Formula, Space group, Theory, Remark, E_form [eV per atom]
Sr4Cl3FAt4, I-42m, rVV10, -, -2.4
Ga7PAs6, R3m, r2SCAN meta-GGA, -, -0.5
Ge3Si5C8, P3m1, PET-MAD-S 1.6 (machine-learned potential), -, -0.1
Ti4Si3Pd, P4/mmm, GGA-PBEsol, -, -0.7
Ba2Zr2AsP, Imma, GGA-PBEsol, -, -0.9
ZrSSe, P6_3mc, rev-vdW-DF2, -, -1.5
IrPtGeSi, Pmn21, r2SCAN+rVV10, -, -0.6
In3GaAlAs5, R3m, GGA-PBEsol, -, -0.2
Mn2As2O7, C2/m, GGA-PBEsol, not the ground state, -1.3
Mo-Zn-Al compound MoZn2Al, P4/mmm, GGA-PBEsol, -, -0.1
Y-Zn-Al compound Y2ZnAl, Amm2, r2SCAN-L, doubtful: it includes the strain energy of another functional's geometry, -0.4
magnesium copper aluminum selenide Mg2CuAlSe4, I-42m, PET-OMAD-S (machine-learned potential), -, -0.9